Simulation summary

With DFT-r2SCAN, we obtain for the (100) face of NaHgPS4 (I-4) (15.9 Å thick layer) (remark: doubtful: the cells may differ in a second way, such as a distortion that only some of them made, so their differences needn't come from the stated change) an ionisation energy of 5.80 eV.

Calculations on Pb substituting for In in InAl3P4 (Pc) (1 in 4) with DFT-r2SCAN yield a unit-cell edge length a of 7.599 Å, a lattice parameter b of 6.857 Å, a c of 7.573 Å, an average distance from the dopant site to its 4 nearest neighbors of 2.680 Å and a relative change in volume per atom of 1.124 %.

Calculations on a Li-on-Na substitution (LiNa) in CsRbNa2S2 (cesium rubidium sodium sulfide) (P4mm) (substituted fraction x = 1/8) with r²SCAN+rVV10 yield a ΔE_sub of -0.16 eV.

With PET-OMat-S (machine-learned potential), we obtain for FeCo3Pt intermetallic (P21/m) a frequency of the lowest Γ-point optical mode (negative values denote imaginary frequencies) of 98.68 cm-1.

Calculations on MgBeSi2AsP3 (P1) with DFT-PBEsol yield a volume per atom of 19.2 Å³ per atom.

With DFT (LDA), we obtain for indium tantalate (Cmmm) (remark: doubtful: it includes the strain energy of another functional's geometry) a formation energy of -2.68 eV per atom.

Calculations on a neutral Ca-on-Ir antisite (CaIr) in Ca3Ir2B (calcium iridium boride) (C2/c) (24-atom supercell, referenced to the pure elements) with DFT-r2SCAN yield a defect formation energy of 3.11 eV.

Calculations on the (101) face of FeRh3Al2 intermetallic (P4/mmm) (8.4 Å thick layer) with N12 yield a work function Φ of 3.92 eV.

Calculations on a film with its surfaces parallel to the (010) planes of VCr intermetallic (~10 Å slab cut parallel to {110} of the cubic parent structure, with W occupying the outermost Cr sites) with vdW-DF3-opt2 yield an electronic DOS in a window of about ±0.2 eV centered on the Fermi energy of 0.802 states/eV per atom.

With PBEsol+DMFT, we obtain for a Mn-on-Ta substitution (MnTa) (site 2 of 2) in TaIr intermetallic (Pmma) (substituted fraction x = 1/12) a largest persistent d-electron local moment in the paramagnet of 2.834 μB and a largest instantaneous d-shell magnetic moment of 3.202 μB.

With DFT-HSE06, we obtain for a Sn-on-Zr substitution (SnZr) in a sheet of ZrPtSSe3 (substituted fraction x = 1/6) (remark: doubtful: it includes the strain energy of another functional's geometry) a ΔE_sub of 3.38 eV.

With HISS, we obtain for Mg8MnNi15 intermetallic (R-3m) an electronic DOS in a window of about ±0.4 eV centered on the Fermi energy of 0.234 states/eV per atom and a largest atomic spin magnetic moment of 3.902 μB.